Computed values

calcium magnesium fluoride (CaMg3F8) (Pm-3m) / hybrid DFT (HSE06) (remark: doubtful: the cell and its end members may not have kept one structure) / ΔE_mix vs. Fm-3m CaF2 and Fm-3m MgF2 44.64 meV per atom